With hybrid DFT (HSE06), we obtain for the (Sr_La–Y_La) defect complex in hexagonal La₂O₃ (charge 0, spin 1/2, about C1 symmetry, nucleus: La with 7 O at 2.32 to 2.79 Å, 4.77 Å from the atom with the most spin) (remark: a lower, rearranged state exists; the isotropic part lacks core polarization) a lanthanum-139 principal hyperfine constant closest to zero of 3.90 MHz, a principal ¹³⁹La hyperfine coupling of second-largest magnitude of 4.06 MHz and a ¹³⁹La A-tensor principal component (largest in magnitude) of 18.3 MHz.